Formula & Space group & System & Functional & Remark & Surface energy σ [J/m2] \\
\hline
monoclinic NbRh (010) & P21/m, monoclinic & 11.4-Å-thick slab & PBEsol & - & 2.52 \\
tetragonal La3Zn2 (001) & I4/mmm, tetragonal & 9.5-Å-thick slab & r2SCAN+SOC & doubtful: it includes the strain energy of another functional's geometry & 0.67 \\
hexagonal Pt3Pd (0001) & P63/mmc, hexagonal & 9.3-Å-thick slab & EAM (force field) & - & 2.01 \\
CaMgBi & I4/mmm & (100) surface, 6.8 Å film & r2SCAN+SOC & doubtful: it includes the strain energy of another functional's geometry & 0.78 \\
orthorhombic ScHfAg (001) & Pnma, orthorhombic & 12.0-Å-thick slab & WC & doubtful: it includes the strain energy of another functional's geometry & 2.17 \\
tetragonal YSc2N3 (001) & P4/nmm, tetragonal & 13.8-Å-thick slab & r2SCAN & - & 0.85 \\
tetragonal Ba3In2O4S2 (101) & I4/mmm, tetragonal & 12.7-Å-thick slab & r2SCAN & - & 0.78 \\
MnFe5Ni4 & P4mm & (110) surface, 3.4 Å film & PBEsol & - & 2.66 \\